Calculated properties

MgZn3O4, (100) film, about 11 Å thick, with Cd for the outermost Zn; HSE12; computed band gap: 1.99 eV
potassium sodium gallium arsenide K2NaGaAs2, (010)-oriented film, about 7 Å thick, with Rb for the outermost K; vdW-DF-cx; conduction band minimum below the vacuum level: 0.34 eV